GaCuPd2 (P4/mmm), +0.8% isotropic strain within the (001) plane
functional: PBEsol+SOC
D(E) averaged from about 0.2 eV below to about 0.2 eV above E_F: 0.195 states/eV per atom
avg. Fermi velocity v_F: 6.244 10⁵ m/s